With optB88-vdW//rev-vdW-DF2, we obtain for the reaction Ni(PF3)4* → Ni(PF3)3* + PF3* on Ni/Si-terminated NiSi(111) precovered with 3.9 CH3 per nm² (1.54 nm² cell) (remark: the same calculation in rev-vdW-DF2 missed its lab check on clean surfaces' barriers; the barrier may be too high, as the path starts above the reactants' lowest state; the clean surface was searched harder than the layer) a ΔE_TS relative to the clean surface (gas-phase reference for both) of 0.38 eV. With r2SCAN+rVV10//rev-vdW-DF2, we obtain for the reaction H2* + F* → HF* + H* on Mo(321) precovered with 10.8 F per nm² (1.11 nm² cell) (remark: the same calculation in rev-vdW-DF2 missed its lab check on clean surfaces' barriers; it binds differently on the clean surface) a ΔE_TS relative to the clean surface (gas-phase reference for both) of 1.16 eV. Calculations on HCHO* → CH₂* + O* on Rh(111) at a MeCp precoverage of 1.9 nm⁻² (surface cell area 1.57 nm²) with r2SCAN+rVV10//rev-vdW-DF2 (remark: the same calculation in rev-vdW-DF2 missed its lab check on clean surfaces' barriers; the slab's lower magnetic state isn't used; the clean surface's cell may differ in width) yield a ΔE_TS relative to the clean surface (gas-phase reference for both) of 0.03 eV. With RPBE//rev-vdW-DF2, we obtain for the reaction CH3OH* → CH3* + OH* on Ru(0001) precovered with 1.3 hfac per nm² (1.59 nm² cell, hfac: hexafluoroacetylacetonate) (remark: the barrier may be too high, as the path starts above the reactants' lowest state; the clean surface's cell may differ in width) a ΔE_TS relative to the clean surface (gas-phase reference for both) of 0.01 eV.